Calculated properties

[DFT-r2SCAN] tetragonal europium bismuth oxide Eu4Bi2O (space group #139): largest spin moment on one atom = 6.580 μB